r2SCAN gives Rb2SF6 (Pc) a volume of 18.6 Å³/atom.
r2SCAN+U gives CoMn2F6 (P2/m) a volume of 12.6 Å³/atom.
r2SCAN gives BaAuGa (P6_3/mmc) a size of the spin polarisation at Fermi level of 38 %.
r2SCAN+U+rVV10 gives MnNbBr6 (C2) an energy of formation of -1.09 eV/atom.
r2SCAN predicts that Li3Co4MnO8 (P-1) has a volume of 8.8 Å³/atom.
HSE06 predicts that Ba2CaF6 (Fm-3m) has a calculated band gap of 8.02 eV.
r2SCAN+D4 gives (CH5N)(C2N2S3) (P1) a calculated least direct gap of 2.93 eV.
HSE06 gives NaErCl4 (P2/c) (remark: 4f levels left out) a calculated band gap of 6.33 eV.
r2SCAN+U predicts that NiFe2Cl8 (C2/m) has a net moment of 0.00 μB/atom.
HSE06 predicts that RbZnAuS2 (Cmme) has a calculated band gap of 2.58 eV.
r2SCAN+rVV10 predicts that Tl5InTe4 (P4/nbm) has an energy of formation of -0.27 eV/atom.
RPBE predicts that full-Heusler LiPd2Si (compare: mixture) has a volume in RPBE of 13.50 Å³ per atom and a formation energy in RPBE of -0.658 eV per atom.
r2SCAN predicts that Pa3BiN (Pm-3m) has a net moment of 0.00 μB/atom.
r2SCAN predicts that Co2BeGe2 (Pnma) has a density of 7.84 g/cm³, an energy above competing phases of 82 meV/atom, a cohesive energy of 4.27 eV/atom and a states at Fermi level of 0.44 per eV per atom.
r2SCAN predicts that Li3AlF6 (lithium hexafluoroaluminate) (R3) has a density of 2.93 g/cm³, an energy above competing phases of -21 meV/atom and a cohesive energy of 4.83 eV/atom.
r2SCAN gives CsK3O(NO2)2 (Immm) a volume of 20.9 Å³/atom.
HSE06 predicts that ScCrO3 (scandium chromite) (R3c) has a narrowing of the HSE06 gap on aligning the spins of 0.30 eV and a HSE06 gap with parallel spins of 4.32 eV.
PBE predicts that BiAs (bismuth arsenide) (Fm-3m) has an energy of formation of 0.02 eV/atom.
r2SCAN predicts that SrYbCuS3 (Cmcm) has an energy of formation of -1.82 eV/atom.
PET-OMat, harmonic (on a structure that the potential relaxed and DFT didn't) gives Ba2LaCu2PdO7 (Pmmm) (element: Cu) a lowest optical phonon at Γ (negative if imaginary) by a learned potential of -40 cm⁻¹, a highest phonon at Γ without the LO shift by a learned potential of 578 cm⁻¹, a lowest phonon among the waves that double the cell (negative if imaginary) by a learned potential of -139 cm⁻¹, a most imaginary phonon (negative, or 0 if there is none) by a learned potential of -139 cm⁻¹ and a top of the phonon spectrum by a learned potential of 594 cm⁻¹.
r2SCANh gives HfW2O8 (hafnium tungstate) (P2/c) a calculated band gap of 4.66 eV.
r2SCAN gives α-calcium pentafluoroaluminate a calculated least direct gap of 8.21 eV.
HSE06 predicts that CaCdClF3 (R3m) has a calculated band gap of 5.48 eV.
r2SCAN gives hafnium indium carbide MAX phase (P6_3/mmc) a shear modulus of 101.1 GPa and a Young's modulus of 244 GPa.